Crystal; Symmetry; Case; Functional; Result
Hf₃N; R-3c, #167; -; rSCAN; density of states within about 0.4 eV of the Fermi energy 0.602 states/eV per atom
Ba₂NbO₆Zr; P4/mmm, #123; 1 + 1 superlattice; SCAN+rVV10; density of states within about 0.4 eV of the Fermi energy 0.243 states/eV per atom
Zr2Cu2SiGeP2; P-4m2; 1 + 1 superlattice; TPSS; density of states within about 0.4 eV of the Fermi energy 0.186 states/eV per atom
AlMg₂Y₃; P-3m1, #164; -; r²SCAN; density of states within about 0.4 eV of the Fermi energy 0.783 states/eV per atom
MoNi₃; P4/mmm, #123; -; PBEsol; density of states within about 0.4 eV of the Fermi energy 1.507 states/eV per atom
Ba₂CuO₃; Immm, #71; -; HSE06; density of states within about 0.4 eV of the Fermi energy 0.090 states/eV per atom
GeIr; P6₃/mmc, #194; -; SOGGA; "density of states within about 0.4 eV of the Fermi energy 0.355 states/eV per atom; G_VRH 71.27 GPa; VRH-averaged elastic modulus E 192.7 GPa; elastic constant C11 255.0 GPa; elastic constant C12 194.5 GPa; elastic constant C13 160.2 GPa"
CoFe₃Pt₂; P2/m, #10; -; vdW-DF2; "density of states within about 0.4 eV of the Fermi energy 0.885 states/eV per atom; spin polarisation near the Fermi level -19.58 %; largest local spin magnetic moment μ_spin 2.680 μB"
NbPd₂; Immm, #71; -; LDA; density of states within about 0.4 eV of the Fermi energy 0.604 states/eV per atom
Pb3NBi; P63/mmc; -; r²SCAN; density of states within about 0.4 eV of the Fermi energy 0.284 states/eV per atom
ordered Hf₀.₅Zr₀.₅SeTe; P-3m1, #164; 2 + 2 superlattice; LAK; density of states within about 0.4 eV of the Fermi energy 0.145 states/eV per atom
Cr4CoRh; F-43m; 1 + 1 superlattice; r²SCAN; density of states within about 0.4 eV of the Fermi energy 0.900 states/eV per atom
Nb2SeS; Pmm2; 1 + 1 superlattice; TPSS; density of states within about 0.4 eV of the Fermi energy 0.613 states/eV per atom
Co₂CrMoTi₄; Pmma, #51; 2 + 2 superlattice; PBEsol; "density of states within about 0.4 eV of the Fermi energy 0.978 states/eV per atom; spin polarisation near the Fermi level -3.15 %; largest local spin magnetic moment μ_spin 0.347 μB"
Ag₃Pt; Pm-3m, #221; -; vdW-DF2; density of states within about 0.4 eV of the Fermi energy 0.292 states/eV per atom
FeCoGaGe; P4/nmm; 1 + 1 superlattice; r²SCAN; density of states within about 0.4 eV of the Fermi energy 0.469 states/eV per atom